Computed values

Task: estimate the rev-vdW-DF2 result for Ni(dmap)2 adsorbed on Al/Ni-terminated NiAl(110) precovered with 1.8 CH3CH(CH2)CH3 per nm² (1.64 nm² cell, dmap: 1-dimethylamino-2-propoxide).
Answer: net adsorbate charge (Bader partitioning of the electron density) -0.78 e, adsorption-induced work function change -0.94 eV and highest harmonic vibrational frequency of the adsorbate 3085 cm^-1

Task: estimate the rev-vdW-DF2 result for CH3 adsorbed on Al-terminated Al3Ti(110) precovered with 8.6 CH3 per nm² (slab area 1.4 × 10⁻¹⁴ cm² per cell) (remark: the surface itself rearranges; the layer rearranges into a lower form than its reference; an adsorbed state may be short-lived; the layer has a lower arrangement that the search missed; the layer is metastable).
Answer: net adsorbate charge (Bader partitioning of the electron density) -0.67 e, adsorption-induced work function change 0.15 eV and highest harmonic vibrational frequency of the adsorbate 3038 cm^-1

Q: What does rev-vdW-DF2 give for CF₃C(O)O on F-precovered Ir(111) (7.8 F/nm²) (slab area 1.03 × 10⁻¹⁴ cm² per cell)?
A: The net adsorbate charge (Bader partitioning of the electron density) is -0.37 e, the adsorption-induced work function change is -0.19 eV and the highest harmonic vibrational frequency of the adsorbate is 1495 cm^-1.

Task: estimate the rev-vdW-DF2 result for SiH₂I₂ at Si-terminated WSi₂(112) (tetragonal polymorph) precovered by 4.8 CH₃ per nm² (slab area 1.24 × 10⁻¹⁴ cm² per cell).
Answer: net adsorbate charge (Bader partitioning of the electron density) 0.03 e, adsorption-induced work function change -0.13 eV and highest harmonic vibrational frequency of the adsorbate 2199 cm^-1

Task: estimate the rev-vdW-DF2 result for CH₃ on Rh(111) in the presence of preadsorbed Cp (1.9 × 10¹⁴ cm⁻²) (slab area 1.57 × 10⁻¹⁴ cm² per cell).
Answer: net adsorbate charge (Bader partitioning of the electron density) -0.19 e, adsorption-induced work function change 0.00 eV and highest harmonic vibrational frequency of the adsorbate 2992 cm^-1

Task: estimate the rev-vdW-DF2 result for adsorbed (CH₃)₃CNH₂ on Me-amd-precovered (3.1 nm⁻²) Ru(0001) (1.59 nm² cell, Me-amd: N,N'-dimethylacetamidinate).
Answer: net adsorbate charge (Bader partitioning of the electron density) 0.01 e, adsorption-induced work function change -0.07 eV and highest harmonic vibrational frequency of the adsorbate 3417 cm^-1

Q: What does r2SCAN+rVV10 give for SiHMe3 adsorbed on Ge(100)-(2×1), with one OH and one H on each dimer, and every OH on the same side of the row (molecular adsorption, coverage 0.78 nm⁻²) (remark: at best metastable, as a reacted form is lower in r2SCAN+rVV10)?
A: The Bader net charge on the adsorbed molecule or its fragments is 0.02 e and the adsorbate-induced shift of the vacuum level is -0.10 eV.